{"compound": "4H-SiC", "system": "complex of a Sc atom occupying a Si lattice site and a Be atom occupying a Si lattice site, 4H polytype, charge -2, spin 1/2, on the hexagonal site of Si and the quasi-cubic site of Si, about Cs symmetry, nucleus: C with 4 Si at 1.86 to 1.91 Å, 2.81 Å from the atom with the most spin, mean of 2 alike", "method": "HSE06", "¹³C Fermi contact term a [MHz]": 17.5, "¹³C anisotropic hyperfine parameter b (A∥ = a + 2b) [MHz]": 4.92, "integrated spin magnetization in the atom's Voronoi volume [electrons]": 0.044, "l = 0 projected spin population in the atom's PAW sphere [electrons]": 0.003, "integrated p spin density inside the atomic PAW sphere [electrons]": 0.025}
{"compound": "amorphous ZnSnO3", "system": "reaction Zn-O + HF → Zn-F + H-O of one molecule with one Zn-O bond, at one 2 Å bond picked for a low transition state and for a low product, with the attacked Zn bonded to 4 O, and the leaving O to 1 Zn and 2 Sn at angles of 102° and 117° to the bond", "method": "r2SCAN+rVV10", "remark": "this method missed its lab check on reaction energies; a learned potential made the glass; other bonds change too; the search is unsure in glasses with a metal; the molecule falls apart with no barrier; the attacked bond doesn't fully break; includes a lasting rearrangement of the glass", "Gibbs energy of reaction ΔrG (25 °C, all partial pressures 1 bar) [eV]": -1.19, "Gibbs energy of reaction ΔrG (400 °C, all partial pressures 1 bar) [eV]": -0.61, "Gibbs energy of reaction ΔrG (900 °C, all partial pressures 1 bar) [eV]": 0.14}
{"compound": "zinc-blende GaP", "space_group": "F-43m", "system": "complex of a Zn atom occupying a Ga lattice site and a S atom occupying a P lattice site, charge 0, atom: P with 1 Zn at 2.33 Å and 3 Ga at 2.33 to 2.35 Å, 2.3 Å from the defect", "method": "HSE06 ΔSCF on r2SCAN geometries", "remark": "such values missed their lab check, which had only other elements; one k-point can split like atoms by about 0.3 eV", "P 2p binding energy shift with respect to the pristine bulk [eV]": -0.32}
{"compound": "splitting of surface-bound Co(CH2CHCH2)(CO)3 into surface-bound Co(CH2CHCH)(CO)3 and H on the Co/Si-terminated (100) face of CoSi already carrying 3.8 CO adsorbates per square nanometer", "system": "lateral cell area: 1.56 nm²", "method": "optB88-vdW//rev-vdW-DF2", "remark": "the same calculation in rev-vdW-DF2 missed its lab check on clean surfaces' barriers; the clean surface was searched harder than the layer; the clean surface's value is doubtful; the clean surface's cell may differ in width; it binds differently on the clean surface", "TS energy shift, covered minus clean surface, gas-referenced [eV]": 0.44}
{"compound": "elementary step SiI2OC(CH3)(CHC(CH3)(O))* → SiI2* + acac* on Ni/Si-terminated NiSi(010), axis setting b < a < c", "system": "acac: acetylacetonate", "method": "harmonic transition-state theory on r2SCAN+rVV10//rev-vdW-DF2", "remark": "the same calculation in rev-vdW-DF2 missed its lab check on barriers; the saddle has no imaginary mode on a rigid slab; the barrier may be too low, as DFT didn't follow the whole path", "log10 k_fwd (s⁻¹) at 200 °C": 3.5, "log10 k_fwd (s⁻¹) at 300 °C": 5.1, "log10 k_fwd (s⁻¹) at 400 °C": 6.3, "log10 of the reverse rate constant in s⁻¹ at 300 °C, per site at unit coverages": -4.0}
{"compound": "Ti-segregated Ru(0001)/α-quartz SiO2(0001) coincidence interface, O-terminated", "system": "one solute atom per 0.82 nm², with SiO2 strained -0.9% and -0.9% to fit a 13:4 surface-cell match at 13.9° rotation", "method": "RPBE", "remark": "the same calculation in r2SCAN missed its lab check; an idealized interface, with no sites tried inside the SiO2; the fracture surfaces are metastable; the bare oxygen-rich face may have a lower form", "Rice-Wang strengthening energy per solute atom (positive = strengthening, negative = embrittling), solute remaining on the Ru surface [eV]": 2.40}
{"compound": "amorphous In-Ga-O with In:Ga = 1:2", "system": "O atom (bonded to 3 Ga at 1.86 to 1.95 Å), pristine structure from quench run 4", "method": "r²SCAN", "remark": "such values missed their lab check; a learned potential made the glass", "¹⁷O C_Q [MHz]": 3.90, "electric field gradient asymmetry parameter": 0.75}
{"compound": "gas-phase reaction Hf(OH)2Cl2 + H2O → Hf(OH)3Cl + HCl", "method": "PBE0-D3(BJ)//ωB97X-D3(BJ)", "remark": "the same calculation in ωB97M-V missed its lab check on transition metals' reaction enthalpies", "reaction enthalpy ΔHr (298 K) [kJ mol⁻¹]": 34.7}
{"compound": "surface step WOF4* + Si* → WOF3* + SiF* on the Si-terminated tetragonal WSi2(112) surface carrying 14.5 preadsorbed Si per nm²", "system": "lateral cell area: 1.24 nm²", "method": "rev-vdW-DF2", "remark": "this method missed its lab check on clean surfaces' barriers; an adsorbed state may be short-lived; the surface itself rearranges; the layer rearranges into a higher form than its reference, and a lower one may exist; the search may have missed a lower arrangement of the layer", "ETS − EIS, with the reactants adsorbed separately as the initial state [eV]": 0.98}
{"compound": "ferroelectric o-phase (Pca21) Hf0.5Zr0.5O2 (001) layer between two grounded W (110) contacts", "system": "8 cation planes thick, ordered alloy, bcc W strained to fit the film, abrupt single-domain model, polarization counted from cubic fluorite, with Mo in place of all the outermost cations and 1 O added for each outermost cation at its top interface, polarized toward the top interface", "method": "PBEsol on r2SCAN+rVV10 geometries", "remark": "the same calculation in HSE06 missed its lab check", "Φn (P pointing away from the interface) [eV]": 1.31, "electron barrier Φe at the interface with positive bound polarization charge [eV]": 1.88, "hole barrier height for polarization directed away from the interface [eV]": 2.75, "hole Schottky barrier height with polarization pointing toward the interface [eV]": 2.18}
{"compound": "bare AlN(10-10) surface", "system": "C atom (in C2H5; bonded to 3 H and C) of reacted AlEt3 (split into C4H10Al (on Al and N) and C2H5 (on Al)), surface coverage 1.08 nm⁻²", "method": "PBEsol ΔSCF on r2SCAN+rVV10 geometries", "remark": "its lab check passed, but had no case like this; other products may be lower", "EB(C 1s) (adsorbate-free surface E_vac = 0, calibrated to one experimental line) [eV]": 289.67}
{"compound": "N on O's site with added H near the interface of amorphous Al2O3 on amorphous InGaZnO4", "system": "0.2 Å into the amorphous InGaZnO4 from interface 1", "method": "r²SCAN", "remark": "one site in one model; a metastable level in HSE06; the glass itself may hold the carrier; the passivant doesn't stay bonded at the defect; includes a wider rearrangement of the stack; its depth differs with its charge; the same calculation in HSE06 missed its lab check", "ε(+4/+3) − E_VBM, a-InGaZnO4 [eV]": 1.43}
{"compound": "(101)-oriented alpha-cristobalite SiO2 with a silanol number of 4.9 OH/nm2 (all single silanols)", "system": "reaction O-Si(OEt)3* + NH2 → O-Si(OEt)2(OCHMe)* + NH3 (hydrogen abstraction by a radical; following O-H* + Si(OEt)4 → O-Si(OEt)3* + EtOH; the grafted Si is bonded to one O of the surface), lateral cell size 1.63 nm²", "method": "r2SCAN+rVV10", "remark": "no other adsorption site was searched", "zero-point correction to the adsorption energy of the unreacted molecule [eV]": 0.03}
{"compound": "In-Ga-Zn oxide (amorphous, 3:1:2 metal atomic ratio)", "system": "Ga atom (with a share of the trapped electrons; neighbours O at 1.86, 1.87 and 2.00 Å; nearest metal In at 2.68 Å; 2.76 Å from the defect) at interstitial H (charge -1; as a hydroxyl; nearest metals Zn at 2.6 Å, In at 2.8 Å, Ga at 2.8 Å, In at 2.8 Å and Zn at 2.9 Å)", "method": "LAK on r2SCAN geometries", "remark": "such values missed their lab check; a learned potential made the glass; it may ionize in a larger cell; metals trap two of the electrons, and in HSE06 such forms are almost never as stable as charge +1; the sign means little, as η is near 1", "C_Q (e²qQ/h) of ⁷¹Ga [MHz]": -21.9, "electric field gradient asymmetry parameter": 0.95}
{"compound": "tetragonal NbAl3", "space_group": "I4/mmm", "system": "tI8 D0₂₂, shear loading on (110) toward [1-10], all other stresses relaxed", "method": "r²SCAN", "remark": "not checked against measurements; in r2SCAN an instability sets in before the peak", "engineering shear strain γm corresponding to the stress maximum [%]": 20.2}
{"compound": "reaction Rh(cod)(Cp)* → Rh(cyclo[CH2CH2CHCHCH2CHCHCH])(Cp)* + H* on Rh(211) precovered with 11.2 H per nm²", "system": "1.78 nm² cell, cod: 1,5-cyclooctadiene", "method": "r2SCAN+rVV10//rev-vdW-DF2", "remark": "the same calculation in rev-vdW-DF2 missed its lab check on clean surfaces' barriers; the barrier may be too high, as the path starts above the reactants' lowest state; the slab's lower magnetic state isn't used", "TS energy vs. gas-phase reactant [eV]": -2.50, "TS energy shift, covered minus clean surface, gas-referenced [eV]": 0.82}
{"compound": "zinc-blende GaAs", "space_group": "F-43m", "system": "complex of a Be atom occupying a Ga lattice site and antisite As on the Ga sublattice, charge 0, Cs symmetry, local vibrational mode: the 3rd highest of 3", "method": "RPBE at r2SCAN's lattice", "vibrational wavenumber in the harmonic approximation using a cell with 64 sites and a single k point [cm^-1]": 487}
{"compound": "fluorinated wurtzite ZnO(10-10), with 11.9 F per nm²", "system": "F atom (bonded to Zn of the surface) of reacted ClF3 (split into ClF2 (on O and Zn) and F (on Zn)), coverage 0.75 per nm²", "method": "r2SCAN ΔSCF on r2SCAN+rVV10 geometries", "remark": "its lab check passed, but had no case like this; the surface is metastable, as it has a lower form; other products may be lower", "EB(F 1s) (adsorbate-free surface E_vac = 0, calibrated to one experimental line) [eV]": 690.14}
{"compound": "V_Si near the HfSiO4/Si(001) interface", "system": "1.8 Å into the silicon beneath its HfSiO4-covered top (001) surface (interface 1), position bonded to 4 Si", "method": "HSE06", "remark": "one site in one model; a nearby site is lower; a lower state of another sort isn't counted; the defect moves or rebonds away from this site; includes a wider rearrangement of the stack; its rebonding leaves an atom further out short of a bond; not converged with the cell's size; this method missed its lab check", "disproportionation energy U_eff for 2 D^q → D^(q+1) + D^(q−1), q = 0 [eV]": 0.23, "disproportionation energy U_eff for 2 D^q → D^(q+1) + D^(q−1), q = -1 [eV]": -0.03}
{"compound": "substitutional Co on Ru sites at the RuAl(110)/3C-SiC(111) interface (Si-terminated SiC)", "system": "one solute atom per 1.64 nm², with SiC strained 0.8% and -1.3% to fit a 13:20 surface-cell match at 16.1° rotation", "method": "r²SCAN", "remark": "not checked against measurements; an idealized interface, with no sites tried inside the SiC; includes a transfer of charge that parted faces wouldn't have", "impurity segregation energy to the cleaved SiC face from substitutional solution in bulk RuAl (negative favours segregation) [eV]": 0.74}
{"compound": "wurtzite GaN", "system": "complex of a N vacancy defect and a Zn atom occupying a Ga lattice site, charge +1, spin 1/2, about Cs symmetry, nucleus: Ga with 4 N at 1.93 to 1.99 Å, 6.24 Å from the atom with the most spin", "method": "HSE06", "remark": "this charge is never the stable one", "e²qQ/h for ⁶⁹Ga [MHz]": 13.0, "asymmetry parameter η": 0.46, "integrated spin magnetization in the atom's Voronoi volume [electrons]": 0.003, "l = 0 projected spin population in the atom's PAW sphere [electrons]": 0.001, "integrated p spin density inside the atomic PAW sphere [electrons]": 0.001, "d contribution to the site's PAW-sphere spin magnetisation [electrons]": 0.001}
{"compound": "reaction Rh(CH2CHCH2)(CO)2* → Rh(CH2CHCH)(CO)2* + H* on Si-terminated MnP-type RhSi(011) (axes b < a < c) precovered with 20.2 Rh per nm²", "system": "lateral cell area: 1.58 nm²", "method": "rev-vdW-DF2", "remark": "this method missed its lab check on clean surfaces' barriers; an adsorbed state may be short-lived; it may split as it lands; the barrier may be too high, as the path starts above the reactants' lowest state", "Ea from the adsorbed reactant [eV]": 0.90}
{"compound": "In-Ga-Zn oxide (amorphous, 2:1:3 metal atomic ratio)", "system": "O atom (bonded to 2 Ga and 1 Zn at 1.81 to 2.05 Å), pristine structure from quench run 5", "method": "r²SCAN", "remark": "such values missed their lab check; a learned potential made the glass", "¹⁷O C_Q [MHz]": 4.51, "electric field gradient asymmetry parameter": 0.76}
{"compound": "dissociation of adsorbed SiH2Cl2 into SiH2Cl* and Cl* on Si-terminated Mo3Si(110) bearing 3.7 PF3 per nm²", "system": "lateral cell area: 1.35 nm²", "method": "harmonic transition-state theory on RPBE//rev-vdW-DF2", "remark": "the layer rearranges into a higher form than its reference, and a lower one may exist", "log10 of the reverse rate constant in s⁻¹ at 300 °C, per site at unit coverages": 3.8, "log10 of the reactive sticking probability at 300 °C, assuming no blocking by the layer": -16.9}
{"compound": "monoclinic HfO2", "space_group": "P21/c", "system": "Ba on Hf's site next to Ta on Hf's site, in its lowest form at each charge", "method": "HSE06", "remark": "the spin is unsure; the pair may not be bound; not checked against measurements", "relaxation volume ΔV_rel of the -3 charge state, Fermi energy at the valence band edge [Å^3]": 21.5, "relaxation volume of the defect with charge -3, electron chemical potential at the CBM [Å^3]": 21.3}
{"compound": "In-Ga-Zn oxide (amorphous, 1:2:1 metal atomic ratio)", "system": "O atom (bonded to 2 Ga and 1 Zn; 2.68 Å from the defect) at an O vacancy (charge 0; the missing O was bonded to 1 In and 2 Ga; nearest metals Ga at 1.6 Å, Ga at 1.6 Å, In at 2.9 Å, Ga at 3.1 Å and Zn at 3.1 Å)", "method": "r²SCAN", "remark": "not checked against measurements; a learned potential made the glass; with the core hole its sign may differ", "initial-state O 1s core-level shift (CLS) from the mean O binding energy in the defect-free film [eV]": 0.39, "initial-state contribution to the O 1s binding energy shift, referenced to the same atom with no defect present [eV]": 0.13}
{"compound": "amorphous Al2O3 with a surface OH density of 7.2 nm⁻²", "system": "Hf atom (bonded to 4 O, and to 2 O of the surface) of intact adsorbed Hf(OtBu)4, surface coverage 0.45 nm⁻²", "method": "r2SCAN+rVV10", "remark": "one small patch, and a learned potential made the glass; the surface is metastable, as it has a lower form; partly dissociated, with a bond stretched by over 18%; a bond of the surface opens", "Hf-O bond length (min) [Å]": 1.94, "largest bond length d(Hf–O) [Å]": 2.33, "smallest r(Hf–O) to a substrate atom [Å]": 2.33, "longest Hf–O(surf) bond length [Å]": 2.60, "height z (z = 0 at the top heavy atom of the adsorbate-free surface) [Å]": 0.8}
{"compound": "hexagonal Zr", "space_group": "P63/mmc", "system": "Mg_Zr at an edge ⟨a⟩ dislocation with a prismatic glide plane, b = 1/3⟨11-20⟩, line direction [0001], slip plane (1-100), one defect per 10.2 Å of dislocation line", "method": "PBEsol", "bulk value of the shortest Mg bond length [Å]": 3.14, "Löwdin charge of Mg in the bulk [e]": 1.15}
{"compound": "gas–solid reaction 3 Ni(CO)4(g) + Al(CH3)3(g) → Ni3Al(s) + 12 CO(g) + 3 CH3(g)", "method": "r2SCAN+rVV10//rev-vdW-DF2", "remark": "this method missed its lab check, putting depositions too far uphill", "ZPE-uncorrected reaction energy (electronic energies only) [eV]": 12.07, "ΔrG at 200 °C, pi = 1 bar for every gas [eV]": 4.14, "ΔrG at 300 °C, pi = 1 bar for every gas [eV]": 2.66, "ΔrG at 400 °C, pi = 1 bar for every gas [eV]": 1.20}
{"compound": "one C atom on free-standing pristine graphene", "method": "rev-vdW-DF2 on r2SCAN+rVV10 geometries", "remark": "barely checked against measurements", "Eb (most stable site, vs. free atom, positive when bound) [eV]": 1.34}
{"compound": "rhombohedral Bi2Te3", "system": "Nb atom occupying a Bi lattice site", "method": "HSE06", "shortest Nb–Te bond length, q = -1 [Å]": 2.88, "Nb displacement from the ideal lattice site, charge state -1 [Å]": 0.20}
{"compound": "single Al atom adsorbed on Ta(110) at a biaxial strain of −1.5%", "method": "RPBE", "remark": "the same calculation in r2SCAN+rVV10 missed its lab check on metal adatoms", "adsorption energy referenced to the isolated gas-phase atom (negative if bound) [eV]": -3.333}